r²SCAN+U predicts that orthorhombic CuMg₈Ni₁₅O₂₄ in Cmm2, No. 35 has a formation energy of -1.8 eV/atom.
DFT (r2SCAN) predicts that orthorhombic tricalcium dinitride in Pbcn, No. 60 has a formation energy of -0.9 eV/atom. When Ca3N2 (Ia-3) is measured, the formation enthalpy is -0.9106 eV/atom (single crystal, 298 K).
r²SCAN+rVV10 predicts that gamma-CuI in F-43m has a formation energy of -0.2 eV/atom. Experiment gives it a formation enthalpy of -68.2 kJ/mol, or -0.353 eV/atom (298 K).
DFT (r2SCAN) predicts that rhombohedral Bi₂AlIrO₆ in R-3, No. 148 (NSP calculation) has a formation energy of -1.6 eV/atom.
DFT (r2SCAN) gives orthorhombic PbGd₂ZrO₇ in Imma, No. 74 a formation energy of -3.0 eV/atom.
r²SCAN+rVV10 gives rhombohedral Rb₂Sr₃Si₄Te₄O₂₄ in R-3, No. 148 a formation energy of -2.2 eV/atom.
DFT (r2SCAN) predicts that Ge9O17 in P21 has a formation energy of -1.7 eV/atom.
DFT (r2SCAN) gives rhombohedral K₃HgRu₄O₁₂ in R3, No. 146 a formation energy of -1.2 eV/atom.